DFT results

Calculations on tetragonal ThZnPN in P4/nmm, tetragonal with r2SCAN+rVV10 yield a net spin moment of 0.00 Bohr magnetons per atom.

With VASP (LDA), we obtain for the Tl PKA in GaP (ε = −1%) a threshold displacement energy (TDE) of 14.8 eV, a Frenkel pair formation energy of 6.43 eV, a return barrier Eb of 0.166 eV and a relaxation volume Ω_rel of the pair of -3.98 Å^3.

Calculations on gunningite (ZnSO4·H2O) with r2SCAN yield a net spin moment of 0.00 Bohr magnetons per atom.

Calculations on a neutral silver vacancy in orthorhombic Ag2HfS3 in Cmce, orthorhombic (Ag-rich chemical potentials) with r2SCAN yield an energy of formation of 0.35 eV.

With PBEsol, we obtain for tetragonal LaCuSnSb in P4/nmm, tetragonal a mean atomic volume of 24.1 Å3/atom.

With HSE06, we obtain for BaTlGeH in P3m1 a theoretical band gap Eg of 0.23 eV.

With G₀W₀@r2SCAN, we obtain for monoclinic Be2PO3(BO3) in P2_1, monoclinic a minimum direct gap from r²SCAN-based G₀W₀ of 9.80 eV and a lowest direct bandgap relative to the fundamental bandgap (one-shot GW from r2SCAN) of 0.04 eV.

Calculations on KLiBi2O6 in P-31m with HSE06+D3 yield a net spin moment of 0.00 Bohr magnetons per atom.